First-principles data

crystal & symmetry & case & method & remark & ionization potential [eV] & experimental value \\
\hline
Cd2AsPSe6 & R3 & sheet, 1 layer & HSE06@PBE & doubtful & 6.36 & - \\
polar orthorhombic ZrO2(100) & - & 10.6 Å thick film & PBE0@PBE & - & 8.71 & - \\
rhombohedral AgTaO3(11-20) & R-3c & 5.5 Å thick film & DFT-PBEsol & - & 5.63 & - \\
3R-MoTe2 & R3m & sheet, 1 layer & HSE06@PBE & - & 4.96 & MoTe2 (P63/mmc): ionisation energy 4.9 eV ((0001) face, photoemission) \\
α-AlH3(11-20) & - & 8.8 Å thick film & DFT-PBEsol & - & 6.43 & - \\
tetragonal RbGaF4(100) & I-4m2 & 7.4 Å thick film & DFT-PBE & - & 8.64 & - \\
rhombohedral GaInO3(0001) & R-3 & 4.7 Å thick film & PBE+D4 & - & 5.26 & - \\
trigonal WSSe & P-3m1 & 2D slab, 2 ML & DFT-PBEsol & - & 4.44 & - \\
Ge3H & - & 2D slab, Br substituted for the outermost H atoms & PBE+D2 & - & 5.39 & - \\
tetragonal AlGaN2(100) & P-4m2 & 14.1 Å thick film & r2SCAN+D3(BJ) & - & 5.84 & - \\
orthorhombic Mg2CdO3(010) & Immm & 8.9 Å thick film & rVV10 & - & 5.19 & - \\
rhombohedral Sn2SSe(11-20) & R-3m & 8.3 Å thick film & MS2 & - & 4.63 & - \\
rhombohedral LiNbO3(11-20) & R3c & 7.8 Å thick film & HSE06@PBE & - & 8.36 & - \\
SnSi3 & P3m1 & (11-20) surface, 6.0 Å film, hydrogen-capped & LAK & - & 5.35 & - \\
monoclinic Al5InAs6(010) & Cm & 6.1 Å thick film & DFT-HSE06 & - & 5.74 & - \\
trigonal ZrSSe & P3m1 & 2D slab, 1L nanosheet & DFT (LDA) & doubtful & 5.95 & - \\